Computed values

Q: What does r2SCAN on HSE06 geometries give for titanium at the silicon position adjacent to the oxygen interstitial in 4H-SiC (4H polytype, charge -1, spin 1/2, on the quasi-cubic site of Si, about Cs symmetry, nucleus: C with 4 Si at 1.86 to 1.90 Å, 4.68 Å from the atom with the most spin, mean of 2 alike) (remark: this charge is never the stable one; sensitive to the k-mesh; in a test radical the isotropic part was over 25% off the all-electron value)?
A: The isotropic ¹³C hyperfine coupling constant is 23.9 MHz and the dipolar ¹³C hyperfine coupling constant T (A∥ = a<sub>iso</sub> + 2T) is 0.87 MHz.